First-principles data

When a neutral missing aluminum atom (next to 8 Al, 3 Nb and 1 Ti) in Al9WNbTi [Cm, #8] (supercell size: 36 atoms) is calculated with r2SCAN, the electronic density of states near the Fermi level (within about 0.4 eV) is 0.321 states/eV per atom.